{"compound": "orthorhombic Zn5MgS6", "space_group": "C222, orthorhombic", "system": "under uniaxial strain of -2% in the [001] direction", "method": "HSE06", "calculated VBM–CBM gap [eV]": 3.49}
{"compound": "tetragonal MoK2OCl5", "space_group": "I4mm, tetragonal", "system": "under uniaxial strain of -1% in the [100] direction", "method": "WC", "calculated VBM–CBM gap [eV]": 0.52}